Calculated properties

NiPdCu4Zn6 (I4/mmm) was studied in PBEsol, where its formation energy equals -0.19 eV/atom.
Within PBEsol, Ti$_{8}$In$_{2}$C$_{3}$N$_{3}$ (No. 164) is found to have a formation energy of -1.22 eV/atom.
Within LDA, MnPtSe4 (P2/m) (remark: doubtful: it includes the strain energy of another functional's geometry) is found to have a formation energy of -0.31 eV/atom.
La$_{10}$Ag$_{8}$ZnCu (No. 139) was studied in r2SCAN, where its formation energy equals -0.25 eV/atom.